DFT results

According to r2SCAN+rVV10, SiNF (No. 31) has a cell volume per atom of 11.2 Å3/atom.
At the r²SCAN level, Sc4SbS2 (No. 63) shows a cell volume per atom of 20.4 Å3/atom.
According to r2SCAN+rVV10, TiScSb (No. 139) has a cell volume per atom of 20.8 Å3/atom.
At the r2SCAN+rVV10 level, GaZr3O (No. 62) shows a cell volume per atom of 16.9 Å3/atom.